Calculated properties

crystal	space group	system	theory	remark	result
InGaSe2	P3m1	-	vdW-DF-C09	doubtful: it includes the strain energy of another functional's geometry	enthalpy of formation -0.53 eV atom⁻¹
lead bromide	Pnma	sheet, 2 layers	DFT (LDA)	-	electron band mass 0.29 m_0
NbWMo2S8	Pmm2	Bi_S (next to 1 Mo and 2 Nb), 1 in 16	r2SCAN+rVV10	-	density of electronic states g(E) within roughly 0.4 eV on either side of the Fermi level 0.227 states/eV per atom
GeSi5	P-3m1	C_Ge, 1 in 6	TPSS	doubtful: it includes the strain energy of another functional's geometry	substitution energy E_sub 0.92 eV